{"compound": "the reaction MoOCl4(g) + CO(g) → Mo(s) + CO2(g) + 2 Cl2(g)", "method": "optB88-vdW//rev-vdW-DF2", "remark": "this method missed its lab check, putting depositions too far uphill", "electronic reaction energy [eV]": 3.74, "reaction free energy with each gas at 1 bar (200 °C) [eV]": 3.27, "reaction free energy with each gas at 1 bar (300 °C) [eV]": 3.17, "reaction free energy with each gas at 1 bar (400 °C) [eV]": 3.07}
{"compound": "reaction 1/2 [RuCl2(CO)3]2(g) + 2 HI(g) → Ru(s) + 3 CO(g) + I2(g) + 2 HCl(g)", "method": "r2SCAN+rVV10//rev-vdW-DF2", "remark": "this method missed its lab check, putting depositions too far uphill", "electronic reaction energy [eV]": 3.58, "reaction free energy with each gas at 1 bar (200 °C) [eV]": 1.01, "reaction free energy with each gas at 1 bar (300 °C) [eV]": 0.51, "reaction free energy with each gas at 1 bar (400 °C) [eV]": 0.02}
{"compound": "the reaction Ni(tmeda)Cl2(g) + 2 SiH2I2(g) → NiSi(s) + tmeda(g) + SiCl2(g) + 2 H2(g) + 2 I2(g)", "system": "tmeda: tetramethylethylenediamine", "method": "RPBE//rev-vdW-DF2", "remark": "this method missed its lab check, putting depositions too far uphill", "electronic reaction energy [eV]": 1.90, "reaction free energy with each gas at 1 bar (200 °C) [eV]": -0.24, "reaction free energy with each gas at 1 bar (300 °C) [eV]": -0.63, "reaction free energy with each gas at 1 bar (400 °C) [eV]": -1.03}
{"compound": "reaction IrH(CO)4(g) + 9/2 H2O2(g) → Ir(s) + 4 CO2(g) + 5 H2O(g)", "method": "r2SCAN+rVV10//rev-vdW-DF2", "remark": "this method missed its lab check, putting depositions too far uphill", "electronic reaction energy [eV]": -16.53, "reaction free energy with each gas at 1 bar (200 °C) [eV]": -18.35, "reaction free energy with each gas at 1 bar (300 °C) [eV]": -18.74, "reaction free energy with each gas at 1 bar (400 °C) [eV]": -19.11}
{"compound": "the reaction RhF6(g) + 3 CH3CH2OH(g) → Rh(s) + 3 CH3CHO(g) + 6 HF(g)", "method": "optB88-vdW//rev-vdW-DF2", "remark": "this method missed its lab check, putting depositions too far uphill", "electronic reaction energy [eV]": -4.42, "reaction free energy with each gas at 1 bar (200 °C) [eV]": -8.35, "reaction free energy with each gas at 1 bar (300 °C) [eV]": -9.08, "reaction free energy with each gas at 1 bar (400 °C) [eV]": -9.81}
{"compound": "reaction 7 CoSi(s) + Co(acac)3(g) → 4 Co2Si(s) + 3 SiO2(s) + 39/4 C(s) + 21/4 CH4(g)", "system": "acac: acetylacetonate", "method": "optB88-vdW//rev-vdW-DF2", "remark": "this method missed its lab check, putting depositions too far uphill", "electronic reaction energy [eV]": -16.03, "reaction free energy with each gas at 1 bar (200 °C) [eV]": -18.34, "reaction free energy with each gas at 1 bar (300 °C) [eV]": -18.74, "reaction free energy with each gas at 1 bar (400 °C) [eV]": -19.13}